Computed values

formula & space group & system & method & remark & result \\
\hline
interstitial H near the Al$_2$O$_3$/Al$_{0.25}$Ga$_{0.75}$N(0001) interface & - & 1.4 Å into the amorphous Al2O3 from interface 1, the Ga face, (0001), of Al0.25Ga0.75N against Al2O3, bonded to 1 H at charge +1, bonded to 1 Al + 1 Ga at charge -1, Fermi level at the VBM of Al0.25Ga0.75N, against H2 molecules & DFT-HSE06 & one site in one model; the defect moves or rebonds away from this site; not checked against measurements & formation energy (charge +1) -1.72 eV; formation energy (charge 0) 1.50 eV \\
reaction 2 NH* → NH2* + N* on N-terminated ε-TaN(10-11) & - & - & harmonic transition-state theory on rev-vdW-DF2 & this method missed its lab check on barriers; a much lower path may exist & log10 of the forward rate constant in s⁻¹ (200 °C, per site at unit coverages) -8.4; log10 of the forward rate constant in s⁻¹ (300 °C, per site at unit coverages) -4.8; log10 of the forward rate constant in s⁻¹ (400 °C, per site at unit coverages) -2.2; log10 of the backward rate constant in s⁻¹ (300 °C, per site at unit coverages) 1.0 \\
amorphous oxide with a metal composition of In:Ga:Zn = 1:3:6 & - & O atom (bonded to 1 Ga and 1 Zn; to 1 Ga and 2 Zn without the defect; 1.53 Å from the defect) at interstitial H (charge +1; as a hydroxyl; nearest metals Zn at 2.5 Å, Zn at 2.7 Å, In at 2.7 Å, Zn at 2.7 Å and Ga at 2.8 Å) & LAK on r2SCAN geometries & such values missed their lab check; a learned potential made the glass; includes a lasting rearrangement of the glass; the sign means little, as η is near 1 & quadrupole coupling C_Q of ¹⁷O 3.89 MHz \\
second transition state for Ti–O bond cleavage in Ti(OH)$_2$F-OTi(OH)$_3$ (TiO$_2$ cluster model) by HCl in aqueous solution & - & 3 further explicit waters, etchant at 1 mol/L, its parts already together, a path on which the metal first binds the new group; at this point: H transfer & B3LYP-D4/C-PCM & - & Ti-O distance (bond to the leaving group) 2.014 Å; magnitude of the imaginary frequency 688 cm-1 \\
zinc blende ZnO with Be on 4.17% of the cation sites & - & stress-free, one quasi-random Zn46Be2O48 cell & DFT-PBEsol & not checked against measurements & energy relative to the wurtzite phase 12.3 meV per formula unit \\
rutile-structured TiO$_2$ with Ti-site co-substitution of 1 Al and 1 P per 8-f.u. supercell & - & lowest-energy config. found, stress = 0, SG P1, ideal rutile axes, a ≤ b & DFT (LDA) & not checked against measurements; the cell is polar, so this may be a frozen ferroelectric's response; undoped rutile TiO2 comes out much too soft; includes local shifts around the defects & ionic polarization from formal charges 28.0 μC/cm² \\
rock-salt MgO with 1 Be for Mg in 16 formula units & - & (111) film at +1% biaxial strain, space group Cm, pseudocubic axes a ≤ b ≤ c & r2SCAN+rVV10 & not checked against measurements & lattice constant a 4.198 Å; lattice constant b 4.199 Å; lattice constant c 4.199 Å; volume per formula unit 18.50 Å³; largest deviation of a cell angle from 90° 0.7 degrees \\
InN & P63mc & Zr on In's site at the inversion domain boundary of the type IDB* on (10-10), charge +1 & DFT-r2SCAN & - & Bader charge of Zr (on the site nearest the fault plane) 2.31 e; distance from Zr to its nearest atom (on the site nearest the fault plane) 2.08 Å; Bader charge of Zr (far from the fault) 2.31 e; distance from Zr to its nearest atom (far from the fault) 2.088 Å \\
+2 charge state of a peroxide created by self-trapping of holes in a-In-Ga-O (In-to-Ga ratio of 1 to 2) & - & sites at the valence band top, averaged & DD-PBE0 & a learned potential made the glass; not checked against measurements, and a related check on crystals missed & transition level below conduction band (+2/0) 2.22 eV; transition level above valence band (+2/0) 1.73 eV \\
gas-phase ligand substitution of TiBr$_4$ with SiH$_3$N(CH$_3$)$_2$, giving Ti(N(CH$_3$)$_2$)Br$_3$ and releasing SiH$_3$Br & - & - & ωB97M-V//ωB97X-D3(BJ) & - & Eckart tunneling factor at the highest transition state (100 °C) 1; Eckart tunneling factor at the highest transition state (200 °C) 1; Eckart tunneling factor at the highest transition state (300 °C) 1; Eckart tunneling factor at the highest transition state (400 °C) 1 \\
gas-phase dissociative ionization e⁻ + SiMe(NC4H8) → Si(NC4H8)⁺ + CH3 + 2 e⁻ & - & ligand: pyrrolidino & r2SCAN-D4//ωB97X-D3(BJ) & not checked against measurements & thermochemical threshold energy at 0 K 9.25 eV \\
gaseous OsI & - & name: osmium monoiodide & binary-encounter-Bethe (BEB) theory on Hartree-Fock orbitals with an ωB97M-V threshold & not checked against measurements; its ionization threshold is unsure; Hartree-Fock's electronic state may differ from DFT's & total electron-impact ionization cross section at 10 eV 0.544 Å²; total electron-impact ionization cross section at 12 eV 1.78 Å²; total electron-impact ionization cross section at 15 eV 4.05 Å²; total electron-impact ionization cross section at 20 eV 6.91 Å²; total electron-impact ionization cross section at 30 eV 10.0 Å²; total electron-impact ionization cross section at 50 eV 11.8 Å² \\
SrRuO$_3$/t-PbTiO$_3$ (P4mm)/SrRuO$_3$ (001) junction with SrO-terminated electrodes at zero bias (short circuit) & - & 17 cation planes thick, ending in TiO2, cubic perovskite SrRuO3 strained to fit the film, abrupt single-domain model, with Hf in place of all the outermost cations at its top interface, polarized toward the top interface & RPBE on r2SCAN+rVV10 geometries & not checked against measurements; sensitive to spin; a band edge is near the Fermi level in r2SCAN+rVV10, so carriers may spill into the film & out-of-plane electric field in the film (negative if it opposes the polarization) -4.2 MV/cm \\
the reaction CCC* → C2* + C* on Si-terminated tetragonal MoSi2(112) & - & - & optB88-vdW//rev-vdW-DF2 & the same calculation in rev-vdW-DF2 missed its lab check; the surface itself rearranges & activation barrier from the adsorbed reactant 1.78 eV \\
gas-phase DEA channel Cu(PH$_3$) + e⁻ → Cu⁻ + PH$_3$ & - & - & r2SCAN-D4//ωB97X-D3(BJ) & not checked against measurements & thermochemical threshold energy at 0 K -0.48 eV \\
amorphous In-Zn mixed oxide with a molar In-to-Zn ratio of 1:1 & - & O atom (bonded to 4 In; 3.93 Å from the defect) at an O vacancy (charge +2; the missing O was bonded to 2 In and 2 Zn; nearest metals Zn at 2.3 Å, In at 2.5 Å, In at 2.7 Å, Zn at 3.1 Å and Zn at 3.2 Å) & LAK on r2SCAN geometries & such values missed their lab check; a learned potential made the glass & quadrupole coupling C_Q of ¹⁷O 1.36 MHz \\
rhombohedral Mg$_2$Ni$_3$P & R$\bar{3}$m & no grain boundaries, completely diffuse surface scattering, orientation average & r2SCAN + a Boltzmann size-effect model & not checked against measurements; its bulk resistivity comes from a calculation that missed its lab check & square-wire resistivity at 295 K (5 nm wide) 48.3 μΩ cm; square-wire resistivity at 295 K (10 nm wide) 33.8 μΩ cm; square-wire resistivity at 295 K (20 nm wide) 26.6 μΩ cm; square-wire resistivity at 295 K (50 nm wide) 22.5 μΩ cm \\
amorphous Ga-Zn mixed oxide with a molar Ga-to-Zn ratio of 5:1 & - & Ga atom (bonded to 5 O; 3.94 Å from the defect) at an O vacancy holding one H (charge -1; as H on metal; the missing O was bonded to 2 Ga and 2 Zn; nearest metals Ga at 1.4 Å, Ga at 1.7 Å, Ga at 2.1 Å, Ga at 3.0 Å and Ga at 3.6 Å) & DFT-r2SCAN & not checked against measurements; a learned potential made the glass; metals trap two of the electrons, and in HSE06 such forms are almost never as stable as charge +1; without the cell's charged background, about 0.2 eV higher per unit of positive charge; with the core hole its sign may differ & initial-state Ga 1s binding-energy shift (relative to its element's mean in the defect-free film) -0.15 eV; initial-state Ga 1s binding-energy shift (relative to the same atom without the defect) -0.01 eV \\
gaseous LaCl2(SH) & - & name: dichloro(sulfanyl)lanthanum & ωB97M-V//ωB97X-D3(BJ) & - & La 5d share of the extra electron's orbital in the relaxed anion 46 %; La 6s share of the extra electron's orbital in the relaxed anion 42 %; share of the extra electron's orbital in the relaxed anion that lies outside the free atoms' occupied shells 12 %; root-mean-square radius of the extra electron's orbital in the relaxed anion 2.4 Å \\
am-InGaZnO$_4$ & - & Ga atom (bonded to 4 O; 3.05 Å from the defect) at interstitial H (charge -1; as H on metal; nearest metals Ga at 1.8 Å, In at 2.0 Å, Ga at 2.9 Å, In at 2.9 Å and In at 3.0 Å) & LAK on r2SCAN geometries & such values missed their lab check; a learned potential made the glass; usually not the lowest form at this charge & quadrupole coupling C_Q of ⁷¹Ga 22.4 MHz \\
2×1-reconstructed Si(100) with each dimer atom terminated by one H & - & reaction Si-H* + MoO2Cl2 → Si-MoO2Cl* + HCl (ligand exchange on a hydrogen-ended surface), 1.18 nm² slab cell & transition-state theory on r2SCAN+rVV10 & not checked against measurements & log10 of the rate constant of crossing the barrier in s⁻¹ (from the adsorbed state, 300 °C) 1.9; log10 of the rate constant of crossing the barrier in s⁻¹ (from the adsorbed state, 400 °C) 3.5 \\
orthorhombic hafnium oxide & Pca2$_1$ & niobium dopant on a hafnium site & DFT-r2SCAN & the spin is unsure & local moment on the Nb atom (charge -1, in its PAW sphere) 1.44 μB; local moment on the Nb atom (charge -4, in its PAW sphere) 0.76 μB \\
single Cu atom adsorbed on Ni(111) & - & - & r2SCAN+rVV10 & this method missed its lab check on metal adatoms & adsorption energy from the free atom (negative if bound) -3.356 eV \\
4H-silicon carbide & P6$_3$mc & interstitial phosphorus, 4H polytype, +3 charge state, defect concentration 1×10²⁰ cm⁻³, free-carrier scattering neglected & PBEsol (partly with r2SCAN force constants) + T-matrix and Boltzmann transport & the same calculation in r2SCAN missed its lab check on dopants that give free carriers; the defect's scattering is probably a little low; from a small supercell, whose images affect the defect strongly; the force constants are rough & mean phonon-defect scattering rate (2 THz) 0.18 ns⁻¹; mean phonon-defect scattering rate (3 THz) 1.0 ns⁻¹; mean phonon-defect scattering rate (4 THz) 3.8 ns⁻¹; mean phonon-defect scattering rate (6 THz) 46 ns⁻¹; mean phonon-defect scattering rate (8 THz) 140 ns⁻¹; mean phonon-defect scattering rate (12 THz) 150 ns⁻¹ \\